compound & symmetry & theory & result \\
\hline
Sc$_{6}$IrSb$_{2}$ & No. 189 & DFT (PBE) & transport spin polarisation P$_{t}$ (negative for minority spin) 0.0 %; plasma energy ratio max(ħω_p)/min(ħω_p) 1.23 \\
Co$_{3}$Cu$_{2}$Be$_{2}$Al$_{2}$ & No. 139 & DFT (PBEsol) & transport spin polarisation P$_{t}$ (negative for minority spin) 0.0 % \\
Li$_{2}$AgAl & No. 225 & DFT (r2SCAN) & transport spin polarisation P$_{t}$ (negative for minority spin) 0.0 %; lowest intraband plasma frequency over all polarization directions 8.09 eV; highest Drude plasma frequency along any direction 8.09 eV; resistivity scaling figure of merit ρ$_{0}$ × λ 8.8 10⁻¹⁶ Ω m²; ρλ along the best axis 8.8 10⁻¹⁶ Ω m²; product of bulk resistivity and mean free path along the least favourable axis 8.8 10⁻¹⁶ Ω m² \\
AcRh3Ga2 & P6/mmm & r2SCAN+rVV10 & transport spin polarisation P$_{t}$ (negative for minority spin) 0.0 %; rms Fermi velocity 6.15 10⁵ m/s; lowest intraband plasma frequency over all polarization directions 3.50 eV; resistivity scaling figure of merit ρ$_{0}$ × λ 11.7 10⁻¹⁶ Ω m²; ρλ along the best axis 5.7 10⁻¹⁶ Ω m²; product of bulk resistivity and mean free path along the least favourable axis 24.4 10⁻¹⁶ Ω m² \\
CaGa & Cmcm & DFT (r2SCAN) & transport spin polarisation P$_{t}$ (negative for minority spin) 0.0 %; lowest intraband plasma frequency over all polarization directions 2.37 eV; highest Drude plasma frequency along any direction 6.15 eV; resistivity scaling figure of merit ρ$_{0}$ × λ 18.6 10⁻¹⁶ Ω m²; ρλ along the best axis 9.5 10⁻¹⁶ Ω m²; product of bulk resistivity and mean free path along the least favourable axis 39.8 10⁻¹⁶ Ω m² \\
D022 VAl$_{3}$ & No. 139 & DFT (PBE) & transport spin polarisation P$_{t}$ (negative for minority spin) 0.0 % \\
MnPd$_{2}$Zn & No. 139 & DFT (r2SCAN) & transport spin polarisation P$_{t}$ (negative for minority spin) 0.0 %; lowest intraband plasma frequency over all polarization directions 3.46 eV; highest Drude plasma frequency along any direction 3.73 eV; resistivity scaling figure of merit ρ$_{0}$ × λ 27.4 10⁻¹⁶ Ω m²; ρλ along the best axis 25.4 10⁻¹⁶ Ω m²; product of bulk resistivity and mean free path along the least favourable axis 28.5 10⁻¹⁶ Ω m² \\
Ti$_{2}$Mo$_{3}$Si$_{3}$ & No. 87 & r2SCAN+rVV10 & transport spin polarisation P$_{t}$ (negative for minority spin) 0.0 %; Fermi velocity v$_{F}$ 2.35 10⁵ m/s; lowest intraband plasma frequency over all polarization directions 2.47 eV; resistivity scaling figure of merit ρ$_{0}$ × λ 19.2 10⁻¹⁶ Ω m²; ρλ along the best axis 16.2 10⁻¹⁶ Ω m²; product of bulk resistivity and mean free path along the least favourable axis 21.2 10⁻¹⁶ Ω m² \\
KMo$_{3}$S$_{6}$ & No. 189 & r2SCAN+rVV10 & transport spin polarisation P$_{t}$ (negative for minority spin) 0.0 %; rms Fermi velocity 2.29 10⁵ m/s; lowest intraband plasma frequency over all polarization directions 1.53 eV; resistivity scaling figure of merit ρ$_{0}$ × λ 25.7 10⁻¹⁶ Ω m²; ρλ along the best axis 21.7 10⁻¹⁶ Ω m²; product of bulk resistivity and mean free path along the least favourable axis 40.6 10⁻¹⁶ Ω m² \\
Ca$_{2}$Ga$_{2}$As & No. 164 & DFT (r2SCAN) & transport spin polarisation P$_{t}$ (negative for minority spin) 0.0 %; lowest intraband plasma frequency over all polarization directions 1.86 eV; highest Drude plasma frequency along any direction 1.92 eV; resistivity scaling figure of merit ρ$_{0}$ × λ 50.1 10⁻¹⁶ Ω m²; ρλ along the best axis 45.3 10⁻¹⁶ Ω m²; product of bulk resistivity and mean free path along the least favourable axis 63.8 10⁻¹⁶ Ω m² \\
Ir$_{3}$Zn$_{2}$Ge & No. 164 & DFT (r2SCAN) & transport spin polarisation P$_{t}$ (negative for minority spin) 0.0 % \\
Ti$_{2}$Pd$_{3}$Pt$_{3}$ & No. 166 & DFT (r2SCAN) & transport spin polarisation P$_{t}$ (negative for minority spin) 0.0 %; lowest intraband plasma frequency over all polarization directions 2.51 eV; highest Drude plasma frequency along any direction 2.52 eV; resistivity scaling figure of merit ρ$_{0}$ × λ 36.9 10⁻¹⁶ Ω m²; ρλ along the best axis 36.8 10⁻¹⁶ Ω m²; product of bulk resistivity and mean free path along the least favourable axis 37.2 10⁻¹⁶ Ω m² \\
tetragonal Ba3 N1 Pb1 & P4/mmm, No. 123 & DFT (r2SCAN) & transport spin polarisation P$_{t}$ (negative for minority spin) -69 %; lowest intraband plasma frequency over all polarization directions 2.11 eV; highest Drude plasma frequency along any direction 3.67 eV; resistivity scaling figure of merit ρ$_{0}$ × λ 30.0 10⁻¹⁶ Ω m²; ρλ along the best axis 18.3 10⁻¹⁶ Ω m²; product of bulk resistivity and mean free path along the least favourable axis 44.3 10⁻¹⁶ Ω m² \\
Sc$_{2}$BC$_{2}$ & No. 139 & DFT (r2SCAN) & transport spin polarisation P$_{t}$ (negative for minority spin) 0.0 %; lowest intraband plasma frequency over all polarization directions 2.94 eV; highest Drude plasma frequency along any direction 5.33 eV; average product of resistivity and electron mean free path (ρ × λ) 15.6 10⁻¹⁶ Ω m²; ρλ along the best axis 10.5 10⁻¹⁶ Ω m²; product of bulk resistivity and mean free path along the least favourable axis 20.6 10⁻¹⁶ Ω m² \\
SrInN & No. 129 & r2SCAN+rVV10 & transport spin polarisation P$_{t}$ (negative for minority spin) 0.0 %; rms Fermi velocity 8.58 10⁵ m/s; lowest intraband plasma frequency over all polarization directions 1.57 eV; resistivity scaling figure of merit ρ$_{0}$ × λ 29.3 10⁻¹⁶ Ω m²; ρλ along the best axis 21.0 10⁻¹⁶ Ω m²; product of bulk resistivity and mean free path along the least favourable axis 140.6 10⁻¹⁶ Ω m² \\
Th$_{2}$Al$_{2}$C$_{3}$ & No. 58 & DFT (r2SCAN) & transport spin polarisation P$_{t}$ (negative for minority spin) 0.0 %; lowest intraband plasma frequency over all polarization directions 0.29 eV; highest Drude plasma frequency along any direction 0.63 eV; resistivity scaling figure of merit ρ$_{0}$ × λ 393.0 10⁻¹⁶ Ω m²; ρλ along the best axis 252.9 10⁻¹⁶ Ω m²; product of bulk resistivity and mean free path along the least favourable axis 885.0 10⁻¹⁶ Ω m² \\
Mn$_{2}$Ir$_{4}$P & No. 139 & DFT (r2SCAN) & transport spin polarisation P$_{t}$ (negative for minority spin) 0.0 %; lowest intraband plasma frequency over all polarization directions 2.30 eV; highest Drude plasma frequency along any direction 4.47 eV; resistivity scaling figure of merit ρ$_{0}$ × λ 13.8 10⁻¹⁶ Ω m²; ρλ along the best axis 11.0 10⁻¹⁶ Ω m²; product of bulk resistivity and mean free path along the least favourable axis 28.9 10⁻¹⁶ Ω m² \\
Ti$_{3}$P & No. 82 & DFT (r2SCAN) & transport spin polarisation P$_{t}$ (negative for minority spin) 0.0 %; lowest intraband plasma frequency over all polarization directions 1.30 eV; highest Drude plasma frequency along any direction 1.68 eV; resistivity scaling figure of merit ρ$_{0}$ × λ 35.8 10⁻¹⁶ Ω m²; ρλ along the best axis 27.1 10⁻¹⁶ Ω m²; product of bulk resistivity and mean free path along the least favourable axis 42.7 10⁻¹⁶ Ω m² \\
NiRhBi$_{6}$ & No. 26 & r2SCAN+rVV10 & transport spin polarisation P$_{t}$ (negative for minority spin) 0.0 %; rms Fermi velocity 5.55 10⁵ m/s; lowest intraband plasma frequency over all polarization directions 2.62 eV; resistivity scaling figure of merit ρ$_{0}$ × λ 25.3 10⁻¹⁶ Ω m²; ρλ along the best axis 16.4 10⁻¹⁶ Ω m²; product of bulk resistivity and mean free path along the least favourable axis 38.7 10⁻¹⁶ Ω m² \\
Zr$_{3}$Ge & No. 121 & r2SCAN+rVV10 & transport spin polarisation P$_{t}$ (negative for minority spin) 0.0 %; rms Fermi velocity 1.33 10⁵ m/s; lowest intraband plasma frequency over all polarization directions 1.51 eV; resistivity scaling figure of merit ρ$_{0}$ × λ 25.9 10⁻¹⁶ Ω m²; ρλ along the best axis 20.2 10⁻¹⁶ Ω m²; product of bulk resistivity and mean free path along the least favourable axis 30.1 10⁻¹⁶ Ω m² \\
Ba$_{4}$Pd$_{3}$P$_{5}$ & No. 146 & DFT (r2SCAN) & transport spin polarisation P$_{t}$ (negative for minority spin) 0.0 %; lowest intraband plasma frequency over all polarization directions 1.26 eV; highest Drude plasma frequency along any direction 1.62 eV; resistivity scaling figure of merit ρ$_{0}$ × λ 40.7 10⁻¹⁶ Ω m²; ρλ along the best axis 37.4 10⁻¹⁶ Ω m²; product of bulk resistivity and mean free path along the least favourable axis 49.3 10⁻¹⁶ Ω m² \\
NaLaW2O6 & Fm-3m & DFT (r2SCAN) & transport spin polarisation P$_{t}$ (negative for minority spin) 0.0 %; lowest intraband plasma frequency over all polarization directions 5.07 eV; highest Drude plasma frequency along any direction 5.07 eV; resistivity scaling figure of merit ρ$_{0}$ × λ 12.0 10⁻¹⁶ Ω m²; ρλ along the best axis 12.0 10⁻¹⁶ Ω m²; product of bulk resistivity and mean free path along the least favourable axis 12.0 10⁻¹⁶ Ω m² \\
ScReB$_{2}$ & No. 62 & DFT (r2SCAN) & transport spin polarisation P$_{t}$ (negative for minority spin) 0.0 %; lowest intraband plasma frequency over all polarization directions 1.05 eV; highest Drude plasma frequency along any direction 1.48 eV; resistivity scaling figure of merit ρ$_{0}$ × λ 86.9 10⁻¹⁶ Ω m²; ρλ along the best axis 73.2 10⁻¹⁶ Ω m²; product of bulk resistivity and mean free path along the least favourable axis 115.0 10⁻¹⁶ Ω m² \\
LaIrSi2 & Cmcm & DFT (r2SCAN) & transport spin polarisation P$_{t}$ (negative for minority spin) 0.0 % \\